According to r²SCAN, NaSr5Zn6O12 (sodium strontium zinc oxide) (space group Pm) has a heat of formation of -2.1 eV atom⁻¹. At the B3LYP level, Ca2PbSnSi2O10 (space group P-1) shows a magnetic moment of 0.0 μ_B/atom. According to r²SCAN, X2-scandium oxyorthosilicate has a ρ of 3.51 g/cm^3, an energy above the lowest-energy combination of other phases of 15 meV atom⁻¹ and a cohesive energy of 6.92 eV atom⁻¹. When it is measured, the density is 3.52 g/cm³ (monoclinic C2/c, single crystal). At the r²SCAN level, the (111) surface of NaYPd6B (space group F-43m) shows a surface energy σ of 1.4 J m-2.